Simulation summary

| Crystal | Symmetry | System | Theory | Remark | Result |
|---|---|---|---|---|---|
| Ba2Bi2O2Se3 | C2/m | P substituting for Se (6-fold site), 1 in 9 | PBE | doubtful | net spin moment of the cell 0.452 μB; largest spin moment on one atom 0.195 μB |
| wurtzite boron monophosphide | - | (10-10) slab, d_slab = 5.5 Å | AM05 | doubtful: it includes the strain energy of another functional's geometry | surface energy 1.69 J/m2 |
| CuAl2S4 | R3m | sheet, 1 layer | PBE+D3(BJ) | - | energy of formation -0.76 eV/atom |
| hexagonal Hf3As2S3 | P-62m | (10-10) slab, d_slab = 12.4 Å | PBE | - | surface energy 1.29 J/m2 |
| trigonal ordered Mg0.5Cd0.5S0.5Se0.5 | P3m1 | (11-20) slab, d_slab = 6.2 Å | PBEsol | - | surface energy 0.45 J/m2 |
| germanium | - | (111) slab, H-terminated 16.6 Å slab | PBE | - | ionization energy 4.39 eV |
| rock-salt magnesium monosulfide | - | (001) slab, d_slab = 15.5 Å | SCAN | - | ionization energy 5.77 eV |
| rhombohedral ZnSiAsBi | R3m | (11-20) slab, d_slab = 8.3 Å | vdW-DF-C09 | - | electron affinity 4.36 eV |